{"compound": "orthorhombic LaPtGa", "space_group": "Pnma, No. 62", "system": "no spin", "method": "DFT (r2SCAN)", "bulk modulus B [GPa]": 100}